Computed values

1. Zr5Pt (Cm): r2SCAN first-neighbor distance r(Zr–Pt) 2.75 Å, shortest Zr–Zr distance 3.11 Å
2. Ba3Pd7Pt2 (R-3m, No. 166): r2SCAN first-neighbor distance r(Pd–Pt) 2.68 Å, shortest Pd–Pd distance 2.81 Å, first-neighbor distance r(Ba–Pd) 3.23 Å, first-neighbor distance r(Ba–Pt) 3.26 Å
3. Yb5Ge4 (Pnma, No. 62): r2SCAN shortest Ge–Ge distance 2.56 Å, first-neighbor distance r(Yb–Ge) 2.88 Å
4. MgCoRhSi (F-43m, No. 216): r2SCAN first-neighbor distance r(Co–Si) 2.53 Å, first-neighbor distance r(Mg–Co) 2.53 Å, first-neighbor distance r(Mg–Rh) 2.53 Å